Computed values

Formula  Space group  Case  Method  Result
RhCo3Si4  R3, No. 146  -  DFT (PBE)  lowest optical phonon at the zone centre (negative if imaginary) 151.0 cm⁻¹
CrSi2  P6422  +1.2% uniaxial strain along [0001]  PET-MAD-S 1.6 (machine-learned potential)  lowest optical phonon at the zone centre (negative if imaginary) 208.8 cm⁻¹
cubic AlN  F-43m, No. 216  (111) in-plane biaxial strain of +1%  DFT (r2SCAN)  lowest optical phonon at the zone centre (negative if imaginary) 644.2 cm⁻¹
hcp Fe  P63/mmc, No. 194  uniaxial [11-20] strain of +3%, laterally clamped  EAM (force field)  lowest optical phonon at the zone centre (negative if imaginary) 102.1 cm⁻¹
MgSnN2  P3m1, No. 156  under 5 GPa  PET-OMAD-S (machine-learned potential)  lowest optical phonon at the zone centre (negative if imaginary) 120.4 cm⁻¹
CsO  Immm  +2% uniaxial strain along [001]  DFT (PBEsol)  lowest optical phonon at the zone centre (negative if imaginary) 70.08 cm⁻¹; mean electronic relative permittivity 3.272; long-wavelength refractive index (mean over directions) 1.809
C15 LaNi2  Fd-3m  -1.5% biaxial strain in the (001) plane  PET-OMAD-S (machine-learned potential)  lowest optical phonon at the zone centre (negative if imaginary) 94.61 cm⁻¹
PbSc2ZrO6  I-42m  -  MACE-MPA-0 (machine-learned potential)  lowest optical phonon at the zone centre (negative if imaginary) -258.3 cm⁻¹